Computed values

crystal	space group	case	theory	result	experiment
Sc$_{4}$GeTe$_{4}$	P2$_{1}$/m, #11	-	r2SCAN+rVV10	density 5.22 g/cc; E$_{compound}$ − E$_{competing}$ phases 52 meV/atom; cohesive energy per atom 4.73 eV/atom; D(E$_{F}$) 0.09 per eV per atom	-
Mg7Cd3Zn2As8	Pmm2	-	r2SCAN	density 4.34 g/cc; E$_{compound}$ − E$_{competing}$ phases 24 meV/atom; cohesive energy per atom 2.58 eV/atom	-
CaOs$_{2}$Ge$_{2}$	I4/mmm, #139	-	r2SCAN	density 10.40 g/cc; cohesive energy per atom 5.50 eV/atom; D(E$_{F}$) 0.51 per eV per atom	-
Ac$_{6}$PtI$_{10}$	P$\bar{1}$, #2	-	r2SCAN+rVV10	density 6.03 g/cc; E$_{compound}$ − E$_{competing}$ phases 35 meV/atom; cohesive energy per atom 4.13 eV/atom	-
KTi2W3In2	P4/nmm, No. 129	-	r2SCAN+rVV10	density 7.75 g/cc; E$_{compound}$ − E$_{competing}$ phases 139 meV/atom; cohesive energy per atom 5.18 eV/atom; D(E$_{F}$) 0.67 per eV per atom	-
Ti3Ge2C2	R-3m	-	r2SCAN	density 5.66 g/cc; cohesive energy per atom 5.99 eV/atom; D(E$_{F}$) 0.29 per eV per atom	-
TiV$_{2}$O$_{7}$	C2, #5	-	r2SCAN	density 3.25 g/cc; E$_{compound}$ − E$_{competing}$ phases 12 meV/atom; cohesive energy per atom 6.13 eV/atom	-
CdAl$_{6}$As$_{4}$Se$_{4}$	F$\bar{4}$3m, #216	-	r2SCAN+rVV10	density 4.06 g/cc; cohesive energy per atom 3.82 eV/atom	-
NaTa$_{11}$B$_{4}$Bi$_{2}$	I$\bar{4}$m2, #119	-	r2SCAN	density 13.84 g/cc; E$_{compound}$ − E$_{competing}$ phases 72 meV/atom; cohesive energy per atom 6.94 eV/atom; D(E$_{F}$) 0.37 per eV per atom	-
Cu$_{2}$SiSe$_{3}$	Cmc2$_{1}$, #36	-	r2SCAN+rVV10	density 5.32 g/cc; E$_{compound}$ − E$_{competing}$ phases 21 meV/atom; cohesive energy per atom 3.87 eV/atom	Cu2SiSe3 (β, monoclinic, Cc): density 5.237 g/cm³ (X-ray density)
ZrCoSn	F-43m	-	r2SCAN	density 7.65 g/cc; E$_{compound}$ − E$_{competing}$ phases 38 meV/atom; cohesive energy per atom 4.98 eV/atom; D(E$_{F}$) 1.01 per eV per atom	-
Gd$_{2}$B$_{5}$	P2$_{1}$/c, #14	-	r2SCAN	density 6.84 g/cc; E$_{compound}$ − E$_{competing}$ phases -41 meV/atom; cohesive energy per atom 6.20 eV/atom; D(E$_{F}$) 0.16 per eV per atom	density 6.74 g/cm³ (monoclinic)
Hf5Pb2C3	I4/mmm	-	r2SCAN	density 12.36 g/cc; cohesive energy per atom 6.65 eV/atom; D(E$_{F}$) 0.685 per eV per atom	-
CdSnF$_{6}$	P2$_{1}$/c, #14	no spin	r2SCAN+rVV10	density 4.83 g/cc; cohesive energy per atom 3.93 eV/atom	-
CaPtSiO5	P212121	-	r2SCAN	density 5.87 g/cc; E$_{compound}$ − E$_{competing}$ phases 97 meV/atom; cohesive energy per atom 5.52 eV/atom	-
CeCmO$_{4}$	R$\bar{3}$m, #166	-	r2SCAN	density 9.39 g/cc; E$_{compound}$ − E$_{competing}$ phases 9 meV/atom; cohesive energy per atom 6.55 eV/atom	-
Li$_{2}$IrAl$_{2}$	R$\bar{3}$m, #166	-	r2SCAN	density 6.03 g/cc; cohesive energy per atom 4.11 eV/atom; D(E$_{F}$) 0.205 per eV per atom	-
LiMg$_{2}$Zr$_{2}$TaN$_{6}$	Fdd2, #43	-	r2SCAN	density 6.32 g/cc; cohesive energy per atom 5.92 eV/atom	-
NaCaP	F$\bar{4}$3m, #216	-	r2SCAN	density 2.02 g/cc; E$_{compound}$ − E$_{competing}$ phases -46 meV/atom; cohesive energy per atom 3.18 eV/atom	-
Ni$_{4}$TlPb$_{4}$Bi$_{8}$	P2$_{1}$, #4	-	r2SCAN	density 9.71 g/cc; E$_{compound}$ − E$_{competing}$ phases 37 meV/atom; cohesive energy per atom 2.95 eV/atom; D(E$_{F}$) 0.36 per eV per atom	-
Co$_{2}$O$_{3}$	Pbcn, #60	-	r2SCAN	density 6.76 g/cc; E$_{compound}$ − E$_{competing}$ phases 43 meV/atom; cohesive energy per atom 4.88 eV/atom	Co2O3 (phase not stated): density 5.1 g/cm³
InGa2AlO6	C2/m	-	r2SCAN	density 5.62 g/cc; E$_{compound}$ − E$_{competing}$ phases 34 meV/atom; cohesive energy per atom 5.17 eV/atom	-
Fe$_{12}$CN$_{2}$	C2/c, #15	-	r2SCAN	density 7.35 g/cc; E$_{compound}$ − E$_{competing}$ phases 89 meV/atom; cohesive energy per atom 4.85 eV/atom; D(E$_{F}$) 0.53 per eV per atom	-
Ti9Fe4Ir3Bi2	P4mm	-	r2SCAN	density 9.24 g/cc; cohesive energy per atom 5.28 eV/atom; D(E$_{F}$) 0.56 per eV per atom	-